First-principles data

Calculations on NaCuS (Cmcm) with DFT (LDA) yield a computed bandgap of 0.5 eV.

With PBEsol+DMFT, we obtain for LuMnAl (No. 74) a computed bandgap of 0.0 eV.

Calculations on Li₃NpO₄ (No. 69) with hybrid DFT (HSE06) (remark: doubtful) yield a computed bandgap of 0.0 eV.

With hybrid DFT (HSE06), we obtain for a 2D slab of InB₃N₂P₂ a computed bandgap of 1.8 eV.

Experiment gives FeSi2 (β, Cmce) at ambient pressure a band gap of 0.85 eV (direct). With hybrid DFT (HSE06), we obtain for β-FeSi₂ (at 6 GPa) a computed bandgap of 1.7 eV.

With evGW0@r2SCAN, we obtain for W₂Mo₂Se₃Te₅ (No. 8) (at 8 GPa) a computed bandgap of 0.7 eV.

Calculations on CdSnZn₂O₄ (No. 10) with hybrid DFT (HSE06) yield a computed bandgap of 0.7 eV.

As measured, CdTiO3 (phase not stated) has a band gap of 2.8 eV. With r2SCANh, we obtain for CdTiO₃ (No. 140) a computed bandgap of 3.1 eV.

With mTASK, we obtain for Ba2In5Al3 (P-4m2) a computed bandgap of 0.0 eV.

Calculations on UAuSb2 (P4/nmm) (+3% biaxial strain in the (001) plane) with HSEsol yield a computed bandgap of 0.0 eV.

With hybrid DFT (HSE06), we obtain for KScHfTiO₆ (No. 216) a computed bandgap of 2.4 eV.

With hybrid DFT (HSE06), we obtain for Sn₃Zn₂Te₅ (No. 166) a computed bandgap of 0.0 eV.

Calculations on Ni2CuAl4 (R-3m) with HLE17 yield a computed bandgap of 0.0 eV.

Calculations on RbCd₂Zn₂As₃ (No. 115) with PBE0 yield a computed bandgap of 1.6 eV.

Calculations on Mo₄AuGeC₂ (No. 187) (-1.6% uniaxial strain along [11-20]) with HISS yield a computed bandgap of 0.0 eV.

Calculations on AlSbSiS (No. 156) with sX-LDA yield a computed bandgap of 1.0 eV.

Calculations on L12 TiPd₃ (-1.2% uniaxial strain along [111]) with DFT (LDA) yield a computed bandgap of 0.0 eV.

With HSE03, we obtain for Co₄ZnGa₃ (No. 166) a computed bandgap of 0.0 eV.

With optB86b-vdW, we obtain for V₆CrFe (No. 65) (at 5 GPa) a computed bandgap of 0.0 eV.

With hybrid DFT (HSE06), we obtain for K2CaTiSe4 (P1) a computed bandgap of 1.8 eV.

With hybrid DFT (HSE06), we obtain for Pb₄N₂HCl (No. 166) a computed bandgap of 0.0 eV.

Calculations on Ag2CdSnTe4 (I-42m) with M11 yield a computed bandgap of 4.5 eV.

With DFT (r2SCAN), we obtain for Sb₃Al₂P₄As (No. 160) a computed bandgap of 0.0 eV.

With rev-vdW-DF2, we obtain for W₂Mo₂S₂Te₅Se (No. 8) (+3% biaxial strain in the (001) plane, other dimensions held) a computed bandgap of 0.5 eV.

Calculations on In₄Ga₂AlP₇ (No. 160) (+1% uniaxial strain along [1-100], other dimensions held) with DFT (r2SCAN) yield a computed bandgap of 1.1 eV.

With hybrid DFT (HSE06), we obtain for Gd₆CoTe₂ (No. 189) (remark: doubtful) a computed bandgap of 0.0 eV.

Calculations on C₃₈H₄₀Cl₆N₆O₂S₂ (No. 2) (at 2 GPa) with mBEEF yield a computed bandgap of 0.7 eV.

With B3PW91, we obtain for layered LiNbO₂ (+3% uniaxial strain along [1-100], other dimensions held) a computed bandgap of 2.6 eV.

Calculations on CoSn₂ (No. 140) (+2% uniaxial strain along [100]) with DFT (r2SCAN) yield a computed bandgap of 0.0 eV.

Calculations on Ba₃CaTe₂Se₂ (No. 65) with HSE12s yield a computed bandgap of 2.4 eV.

Calculations on LiZn₂ScO₄ (No. 121) with TASK yield a computed bandgap of 4.2 eV.

Calculations on CsKMoOF5 (Imm2) (+2% biaxial strain in the (010) plane) with hybrid DFT (HSE06) yield a computed bandgap of 3.4 eV.